Calculated properties

With PBEsol on HSE06 geometries, we obtain for Mn on Ga's site next to Sc on Ga's site in wurtzite GaN (P63mc) (charge +2, spin 1, about Cs symmetry, nucleus: Ga with 4 N at 1.92 to 2.08 Å, 3.19 Å from the atom with the most spin) a quadrupole coupling eQVzz/h of ⁶⁹Ga of 33.9 MHz and a net spin on the atom (in its Voronoi cell) of 0.009 electrons.